1. YSc2N3 (space group P-3m1): LDA heat of formation -2.2 eV per atom
2. NbWS2Se2 (space group P3m1): LDA heat of formation -1.0 eV per atom
3. Ga2Al4As3Sb3 (space group Cm): PET-OMAD-S (machine-learned potential) heat of formation -0.2 eV per atom
4. PtPdGeSi (space group P2_1/m): AM05 (remark: doubtful: it includes the strain energy of another functional's geometry) heat of formation -0.6 eV per atom
5. RuGeO4 (space group Cmmm): PBEsol (remark: doubtful: it includes the strain energy of another functional's geometry) heat of formation -1.4 eV per atom
6. W3SnS6Se2 (space group Pm): optB88-vdW heat of formation -0.6 eV per atom
7. BaLu2Zr (space group P-6m2): PBEsol heat of formation 0.2 eV per atom
8. CuNi3In2 (space group P-6m2): MACE-MPA-0 (machine-learned potential) heat of formation -0.1 eV per atom
9. Ti3Al5 (space group Pmmm): r2SCAN heat of formation -0.5 eV per atom
10. InGa (space group Pm-3m): r2SCAN heat of formation 0.1 eV per atom
11. P2Te (space group P4/nmm): PET-OMAD-S (machine-learned potential) (remark: doubtful: it includes the strain energy of another functional's geometry) heat of formation 0.2 eV per atom
12. Zn4SSe2Te (space group Pm): PET-MAD-S 1.6 (machine-learned potential) heat of formation -0.8 eV per atom